DFT results

r²SCAN+rVV10 gives one NO molecule in amorphous organosilica (SiCOH) with a quarter of its siloxane linkages replaced by Si-CH₂-Si (represented by Si₃₂C₁₆O₄₈H₃₂) (at one cell's bottleneck, in a ring of 7 Si and 7 O atoms, centred 2.4 Å from the nearest atom of the undisturbed glass, closest contact N to O 2.57 Å) (remark: not checked against measurements; the glass is a bond-switching model; the search can miss sites where the gas takes an electron or reacts) a gas permeation barrier, taken as the maximum insertion energy along the easiest path through the glass with respect to the free gas of 0.21 eV, an ETS − E_min for diffusion (TS: highest point of the easiest path through the glass, min: lowest-energy site) of 0.53 eV and a ΔZPE (permeation barrier) of 0.04 eV.

r²SCAN+rVV10 gives one Xe atom in amorphous SiN:H containing 20 at.% hydrogen (modeled as Si₄₄N₆₂H₂₆) (at one cell's bottleneck, in a ring of 9 Si and 9 N atoms, centred 1.68 Å from the nearest atom of the undisturbed glass, closest contact Xe to H 2.42 Å) (remark: not checked against measurements; the glass is a bond-switching model) a gas permeation barrier, taken as the maximum insertion energy along the easiest path through the glass with respect to the free gas of 3.21 eV, an ETS − E_min for diffusion (TS: highest point of the easiest path through the glass, min: lowest-energy site) of 3.71 eV and a ΔZPE (permeation barrier) of 0.02 eV.

rev-vdW-DF2 on r²SCAN+rVV10 geometries predicts that one NH3 molecule in amorphous SiOCN with 11% H (modelled as Si40O40N18C10H14) (at one cell's bottleneck, in a ring of 8 Si, 2 C, 1 N and 5 O atoms, centred 2.22 Å from the nearest atom of the undisturbed glass, closest contact H to N 1.91 Å) (remark: not checked against measurements; the glass is a bond-switching model) has a gas permeation barrier, taken as the maximum insertion energy along the easiest path through the glass with respect to the free gas of 0.53 eV and an ETS − E_min for diffusion (TS: highest point of the easiest path through the glass, min: lowest-energy site) of 1.32 eV.

r²SCAN+rVV10 gives one CH4 molecule in organosilicate glass (SiCOH) with two methyl groups to three Si (modelled as Si27C18O45H54) (at one cell's bottleneck, centred 2.17 Å from the nearest atom of the undisturbed glass, closest contact H to H 2.23 Å) (remark: not checked against measurements; the glass is a bond-switching model) a gas permeation barrier, taken as the maximum insertion energy along the easiest path through the glass with respect to the free gas of 0.12 eV, an ETS − E_min for diffusion (TS: highest point of the easiest path through the glass, min: lowest-energy site) of 0.40 eV and a ΔZPE (permeation barrier) of 0.07 eV.